[DD-PBE0 on HSE06 geometries] h-BN (P63/mmc), C on N's site next to C on N's site, at the measured lattice, charge -1, spin 1/2, about C2v symmetry, nucleus: B with 2 N at 1.45 to 1.46 Å and 1 C at 1.50 Å, 1.5 Å from the atom with the most spin, mean of 2 alike: ¹¹B Fermi contact term A_iso = -8.36 MHz, dipolar hyperfine coupling T of ¹¹B (A∥ = a_iso + 2T) = 3.00 MHz, CQ(¹¹B) = 4.16 MHz, spin density integrated over the atom's Voronoi cell = 0.054 electrons